Simulation summary

Calculations on Ge5STe4 (Cm) with PBE yield a m_h* (harmonic average over directions) of 0.257 m0.
With PBE, we obtain for Mg4CdSe5 (R3m) a m_h* (harmonic average over directions) of 0.477 m0, a shear modulus (VRH average) of 15.99 GPa, a Hill-averaged Young's modulus of 42.92 GPa, an elastic stiffness c11 of 71.58 GPa and an elastic stiffness c12 of 34.59 GPa.
Calculations on CdHfAs₂O₈ (I4̄m2) with PBE yield a m_h* (harmonic average over directions) of 1.060 m0.
Calculations on Ag₈S₃O (F4̄3m) with PBE yield a m_h* (harmonic average over directions) of 0.636 m0 and a highest Γ-point phonon frequency of the simulation cell of 400.9 1/cm.
With PBEsol, we obtain for In2GaAl2P2As3 (Pm) a m_h* (harmonic average over directions) of 0.152 m0 and an energy of mixing ΔE_mix (reference states: Ga₃Al₂P₂As₃ and In₃Al₂P₂As₃, both in space group Cm) of -0.088 meV atom⁻¹.
With PBE, we obtain for SnSi₅C₆ (P31m) a m_h* (harmonic average over directions) of 0.648 m0, a shear modulus (VRH average) of 159.7 GPa, a Hill-averaged Young's modulus of 377.0 GPa, an elastic stiffness c11 of 434.6 GPa and an elastic stiffness c12 of 99.25 GPa.
With PBE, we obtain for Cs2LiSbIBr5 (Cm) a m_h* (harmonic average over directions) of 1.696 m0.
Calculations on a sheet of Sb2SSeTe (R3m) (3 layers) with PBE+D3(BJ) (remark: doubtful: the gap is so narrow that the bands may be inverted) yield a m_h* (harmonic average over directions) of 5.852 m0.
With PBEsol, we obtain for Al4Sb3As (P-43m) a m_h* (harmonic average over directions) of 0.176 m0, a shear modulus (VRH average) of 30.91 GPa, a Hill-averaged Young's modulus of 78.67 GPa, a highest Γ-point phonon frequency of the simulation cell of 348.8 1/cm and an energy of mixing ΔE_mix (reference states: AlSb and AlAs, both in space group F4̄3m) of 23.06 meV atom⁻¹.
Calculations on yttrium monoaluminate (R32) with PBE (remark: doubtful) yield a m_h* (harmonic average over directions) of 1.711 m0.
With PBEsol, we obtain for ZrAs₂S₆ (P4₂/m) a m_h* (harmonic average over directions) of 0.877 m0.
Calculations on Al₃P₂As (P3m1) with PBE+D3(BJ) yield a m_h* (harmonic average over directions) of 0.316 m0.
With GFN1-xTB (tight binding), we obtain for a nanosheet of zirconium(IV) selenide a m_h* (harmonic average over directions) of 0.396 m0.
Calculations on ScIn₂AlN₄ (Cm) with r2SCAN+SOC (remark: doubtful) yield a m_h* (harmonic average over directions) of 1.185 m0.
Calculations on InGa₂AlP₄ (Amm2) with LDA yield a m_h* (harmonic average over directions) of 0.221 m0 and an energy of mixing ΔE_mix (reference states: In₃AlP₄ and Ga₃AlP₄, both in space group Amm2) of 18.70 meV atom⁻¹.
With LDA, we obtain for a nanosheet of arsenious sulfide (P1̄) (2-layer-thick film) a m_h* (harmonic average over directions) of 0.921 m0.
Calculations on otavite (cadmium(II) carbonate) with mBJ yield a m_h* (harmonic average over directions) of 1.991 m0.
With PBE, we obtain for Zn2CdGa2GeO8 (Cm) (remark: doubtful) a m_h* (harmonic average over directions) of 2.408 m0.
Calculations on TaNbV₂O₁₀ (P1) with PBEsol (remark: doubtful) yield a m_h* (harmonic average over directions) of 2.126 m0.
Calculations on CdI2-type germanium(II) iodide with LDA (remark: doubtful) yield a m_h* (harmonic average over directions) of 0.861 m0.
Calculations on MgGeN2 (P3m1) with PBE (remark: doubtful: the gap is so narrow that the bands may be inverted) yield a m_h* (harmonic average over directions) of 0.391 m0.
With r2SCAN, we obtain for GaAlSb₂ (Pmc2₁) a m_h* (harmonic average over directions) of 0.157 m0.
Calculations on Sr₄ZrSn₃O₁₂ (P4/m) with PBE (remark: doubtful) yield a m_h* (harmonic average over directions) of 2.190 m0.
Calculations on a nanosheet of boron nitride (P6̄m2) (2-layer-thick film) with GLLB-SC yield a m_h* (harmonic average over directions) of 3.120 m0.
With r2SCAN, we obtain for Ga₃Al₃As₃Sb₂P (P31m) a m_h* (harmonic average over directions) of 0.215 m0, a highest Γ-point phonon frequency of the simulation cell of 390.1 1/cm and an energy of mixing ΔE_mix (reference states: GaAlAsSb and GaAlAsP, both in space group P3m1) of -5.043 meV atom⁻¹.
Calculations on ScGa₂Al₃N₆ (C2/m) with PBEsol yield a m_h* (harmonic average over directions) of 0.634 m0, a shear modulus (VRH average) of 167.5 GPa, a Hill-averaged Young's modulus of 407.4 GPa, a highest Γ-point phonon frequency of the simulation cell of 705.1 1/cm and an energy of mixing ΔE_mix (reference states: ScAlN₂ and GaAlN₂, both in space group R3̄m) of 5.704 meV atom⁻¹.
Calculations on Al₃InSb₃As (R3m) with PBE yield a m_h* (harmonic average over directions) of 0.133 m0, a shear modulus (VRH average) of 27.81 GPa, a Hill-averaged Young's modulus of 70.23 GPa, a highest Γ-point phonon frequency of the simulation cell of 321.9 1/cm and an energy of mixing ΔE_mix (reference states: Al₃InSb₄ and Al₃InAs₄, both in space group P4̄3m) of 21.25 meV atom⁻¹.
With PBEsol, we obtain for CdZn₃S₃O (Amm2) (remark: doubtful: the gap is so narrow that the bands may be inverted) a m_h* (harmonic average over directions) of 0.228 m0.
Calculations on Mg₈SiGe₃ (Pm3̄m) with LDA (remark: doubtful: the gap is so narrow that the bands may be inverted) yield a m_h* (harmonic average over directions) of 0.179 m0.
With r2SCAN, we obtain for BiSbV₂O₈ (P422) a m_h* (harmonic average over directions) of 0.353 m0 and a highest Γ-point phonon frequency of the simulation cell of 784.9 1/cm.
Calculations on HfZrSiGeO8 (P2) with PBE (remark: doubtful) yield a m_h* (harmonic average over directions) of 6.324 m0.
Calculations on Cd₃Br₂Cl₄ (P1̄) with LDA yield a m_h* (harmonic average over directions) of 0.946 m0, a highest Γ-point phonon frequency of the simulation cell of 236.2 1/cm and an energy of mixing ΔE_mix (reference states: CdCl₂ and CdBr₂, both in space group R3̄m) of 3.563 meV atom⁻¹.